DFT results

1. intermetallic Pt$_{2}$Ni$_{3}$ (Pm, No. 6): DFT (PBEsol) DOS within ~0.4 eV of E$_{F}$ 1.482 states/eV per atom, degree of spin polarisation around E$_{F}$ -48.07 %, maximum site-projected spin moment 0.783 Bohr magnetons
2. YUO$_{4}$ (yttrium uranium oxide) (I4$_{1}$/amd, No. 141), neutral Li interstitial defect, 24-atom supercell: DFT (PBEsol) (remark: doubtful) DOS within ~0.4 eV of E$_{F}$ 0.769 states/eV per atom, degree of spin polarisation around E$_{F}$ 89.17 %
3. Hf2SnSe4Te2 (P3m1), Bi substituting for Hf (next to 6 Se), 1 in 8: HSE06+D3(BJ) DOS within ~0.4 eV of E$_{F}$ 0.189 states/eV per atom
4. Pd$_{3}$NiSe$_{4}$ (palladium nickel selenide) (P4$_{2}$/m, No. 84): r2SCAN meta-GGA (remark: doubtful: the average over energy may be far from the value at the Fermi level itself, and can even change the other way) DOS within ~0.4 eV of E$_{F}$ 0.542 states/eV per atom
5. TaWS$_{4}$ (tantalum tungsten sulfide) (P$\bar{6}$m2, No. 187): rev-vdW-DF2 DOS within ~0.4 eV of E$_{F}$ 0.349 states/eV per atom
6. Ba$_{4}$Sc$_{3}$O$_{10}$ (barium scandium oxide) (I4/mmm, No. 139): DFT (PBEsol) DOS within ~0.4 eV of E$_{F}$ 0.951 states/eV per atom
7. La2IrGe3 (P6/mmm), Pd substituting for Ir, 1 in 4: r²SCAN-L DOS within ~0.4 eV of E$_{F}$ 0.430 states/eV per atom
8. BaGdO$_{2}$ (barium gadolinium oxide) (C2/m, No. 12): BEEF-vdW DOS within ~0.4 eV of E$_{F}$ 0.595 states/eV per atom, degree of spin polarisation around E$_{F}$ -57.17 %, maximum site-projected spin moment 6.692 Bohr magnetons
9. Ti2Pt3Pd3 (P63/mmc), neutral Pt-on-Pd antisite, 48-atom cell: DFT (PBEsol) DOS within ~0.4 eV of E$_{F}$ 0.406 states/eV per atom
10. MgMoFe4 (F-43m): DFT (PBEsol) (remark: doubtful) DOS within ~0.4 eV of E$_{F}$ 0.996 states/eV per atom, degree of spin polarisation around E$_{F}$ -6.94 %, maximum site-projected spin moment 1.611 Bohr magnetons
11. 1T-SiTe2 (P-3m1), I substituting for Te, 1 in 36: r²SCAN+D3(BJ) (remark: doubtful) DOS within ~0.4 eV of E$_{F}$ 0.333 states/eV per atom
12. Zr$_{8}$ZnCd$_{3}$O$_{2}$ (zirconium zinc cadmium oxide) (P1, No. 1): HSE06 hybrid DFT DOS within ~0.4 eV of E$_{F}$ 0.581 states/eV per atom, mixing energy relative to Zr$_{4}$Zn$_{2}$O and Zr$_{4}$Cd$_{2}$O in the C2/m structure 12.33 meV/atom
13. SrAgCu2Sb2 (P-3m1): r²SCAN+SOC DOS within ~0.4 eV of E$_{F}$ 0.391 states/eV per atom
14. Sn$_{5}$Ge$_{9}$ (tin germanide) (Cm, No. 8), neutral Ge-on-Sn antisite (site 5 of 5), 42-atom supercell: SG4 DOS within ~0.4 eV of E$_{F}$ 0.084 states/eV per atom
15. intermetallic NbIr (P4/mmm, No. 123), Rh on the Nb site, 12.5% Rh substitution: HISS DOS within ~0.4 eV of E$_{F}$ 0.487 states/eV per atom
16. Ge$_{2}$Si$_{5}$C (P3m1, No. 156): r2SCAN meta-GGA DOS within ~0.4 eV of E$_{F}$ 0.071 states/eV per atom
17. intermetallic La$_{3}$Co$_{2}$Sn$_{7}$ (P2/m, No. 10), neutral Sn-on-Co antisite, 24-atom supercell: HSE06 hybrid DFT DOS within ~0.4 eV of E$_{F}$ 0.349 states/eV per atom
18. intermetallic Mg$_{14}$GaSn (P4/mmm, No. 123), neutral Ga self-interstitial, 32-atom supercell: r2SCAN meta-GGA DOS within ~0.4 eV of E$_{F}$ 0.365 states/eV per atom
19. NbWSe$_{3}$Te (P3m1, No. 156), neutral Te vacancy (site 2 of 2), 48-atom supercell: rev-vdW-DF2 (remark: doubtful: the cells may differ in a second way, such as a distortion that only some of them made, so their differences needn't come from the stated change) DOS within ~0.4 eV of E$_{F}$ 0.441 states/eV per atom
20. LaPtGe2 (P21/m): mBEEF DOS within ~0.4 eV of E$_{F}$ 0.387 states/eV per atom
21. Cr$_{3}$As (chromium arsenide) (Pm$\bar{3}$n, No. 223), neutral C interstitial defect, 32-atom supercell: r2SCAN meta-GGA DOS within ~0.4 eV of E$_{F}$ 0.861 states/eV per atom
22. CuMoO4-III (P-1), V substituting for Cu, 1 in 4: DFT (PBEsol) (remark: not the ground state; doubtful) DOS within ~0.4 eV of E$_{F}$ 0.374 states/eV per atom, M$_{tot}$ per cell 0.002 Bohr magnetons
23. L10 NiFe: r2SCAN meta-GGA DOS within ~0.4 eV of E$_{F}$ 0.623 states/eV per atom, degree of spin polarisation around E$_{F}$ -57.17 %, maximum site-projected spin moment 2.956 Bohr magnetons [expt.: Fe0.5Ni0.5 (alloy, Fm-3m): ordered moment = 2.54 μB (single crystal, for Fe, 300 K, disordered, neutron scattering)]
24. Zr$_{3}$NiAuCuAl$_{3}$ (P3, No. 143): DFT (PBEsol) DOS within ~0.4 eV of E$_{F}$ 0.530 states/eV per atom
25. BaSrFeO$_{4}$ (barium strontium iron oxide) (Cmcm, No. 63), neutral Sr vacancy, 28-atom supercell: HSE06 hybrid DFT DOS within ~0.4 eV of E$_{F}$ 0.058 states/eV per atom, degree of spin polarisation around E$_{F}$ 61.53 %, M$_{tot}$ per cell 14 Bohr magnetons, maximum site-projected spin moment 3.284 Bohr magnetons
26. YRh3Sn2 (P6mm), neutral Rh vacancy, 36-atom cell: HSE06 hybrid DFT DOS within ~0.4 eV of E$_{F}$ 0.252 states/eV per atom
27. TaNbW$_{2}$Co$_{6}$Ni$_{6}$ (Imm2, No. 44): DFT (PBEsol) DOS within ~0.4 eV of E$_{F}$ 0.704 states/eV per atom, modulus of rigidity (Hill average) 125.3 GPa, polycrystalline Young's modulus (Hill) 326.4 GPa, highest Gamma-point phonon wavenumber of the calculated cell 308.7 1/cm, mixing energy relative to TaWCo$_{3}$Ni$_{3}$ and NbWCo$_{3}$Ni$_{3}$ in the Amm2 structure -0.034 meV/atom, isotropic Poisson ratio (VRH) 0.303
28. intermetallic Nb$_{9}$Ni$_{2}$Pt$_{16}$ (C2/m, No. 12), pair in the far arrangement: OFR2 DOS within ~0.4 eV of E$_{F}$ 0.593 states/eV per atom
29. HfZr$_{3}$Se$_{6}$Te$_{2}$ (P3m1, No. 156), Br on the Se site (site 2 of 6), site fraction 1/18: HSE06+D3(BJ) DOS within ~0.4 eV of E$_{F}$ 0.208 states/eV per atom
30. W2MoN3 (P-6m2), C substituting for N (next to 6 W), 1 in 12: MS2 DOS within ~0.4 eV of E$_{F}$ 0.484 states/eV per atom
31. Nb$_{6}$Si$_{5}$ (niobium silicide) (C2/c, No. 15), Ta on the Nb site (8-fold site), site fraction 1/24: vdW-DF-C09 DOS within ~0.4 eV of E$_{F}$ 0.538 states/eV per atom
32. intermetallic Ca$_{3}$LaAl$_{8}$ (R3m, No. 160), neutral Al vacancy (site 2 of 4), 48-atom supercell: HSE12s DOS within ~0.4 eV of E$_{F}$ 0.438 states/eV per atom